| Crystal | Case | Theory | Remark | Harm. freq. [cm⁻¹] | Harmonic wavenumber with deuterium substituted for hydrogen [cm⁻¹] |
|---|---|---|---|---|---|
| (101) surface of α-cristobalite SiO₂ with 4.9 Q³ silanols/nm² | band of the wag of CH2 bonded to C and Zn (mixed with the rock of CH3 bonded to C; one mode per cell) at the reacting site after the step O-SiMe3* + ZnEt2 → O-ZnEt* + SiMe3Et (earlier: SiMe3(NMe2) binds at O-H and loses NMe2 as HNMe2), A_cell = 1.6 nm² | r2SCAN+rVV10 | such values missed their lab check in r2SCAN+rVV10; the product may have lower forms | 1211 | 1003 |